Ba$_{2}$GeBr$_{6}$ (P2$_{1}$/c); r²SCAN+rVV10 shifted to the HSE06 gap; long-wavelength refractive index: 2.04; optical permittivity ε$_{opt}$: 4.15; 589 nm refractive index: 2.11; long-wavelength birefringence: 0.041; Δn(589 nm): 0.045; Abbe number (ν$_{d}$): 19
magnesium scandium tantalum nitride MgSc$_{2}$Ta$_{3}$N$_{6}$ (C2/m); r2SCAN meta-GGA; plasma frequency ω$_{p}$: 3.79 eV; root mean square (RMS) electron velocity on the Fermi surface: 4.71 ×10⁵ m/s; ρ$_{0λ}$ product: 17.4 ×10⁻¹⁶ Ω m²; ħω_p,min: 2.84 eV; maximum Drude plasma frequency: 4.69 eV; product of bulk resistivity and mean free path (ρ$_{0λ}$) along the optimal axis: 12.0 ×10⁻¹⁶ Ω m²
MoMnPt6 (P4/mmm); r2SCAN meta-GGA; μ_Mo: 0.73 μB; μ_Mn: 4.22 μB
BaCuP$_{2}$O$_{7}$ (P-1); r²SCAN+U; 5p orbital population per Ba atom (occupied states): 6.0; Ba 5p-band center vs. VBM (occupied states): -10.10 eV; 3d orbital population per Cu atom (occupied states): 9.2; Cu 3d-band center vs. VBM (occupied states): -3.06 eV; 3p orbital population per P atom (occupied states): 1.1; P 3p-band center vs. VBM (occupied states): -5.23 eV